Computed values

At the vdW-DF3-opt1 level, Ca$_{3}$MgZn$_{2}$N$_{2}$Sb$_{2}$ [Pm] (same cell size and shape as Ca$_{3}$MgZn$_{2}$N$_{2}$As$_{2}$) shows a density of states within about 0.2 eV of the Fermi energy of 0.121 states/eV per atom.
According to r2SCAN, NbW$_{7}$ [P4/mmm] (at a pressure of 12 GPa) has a density of states within about 0.2 eV of the Fermi energy of 0.337 states/eV per atom.